r2SCAN+rVV10 predicts that a single W adatom on Ru(0001) with 0.25 ML Ti substituted into the top layer (remark: the added element's arrangement is assumed) has a nearest-neighbour distance to Ru at the saddle point for the most facile hop of 2.22 Å, a transition-state height above the clean surface's topmost atom, for the lowest-barrier hop of 1.63 Å, a Bader charge at the transition state for the most favourable hop of 0.15 e and an abs(μ_spin) on the adatom (Hirshfeld, easiest-hop saddle) of 0.00 μB.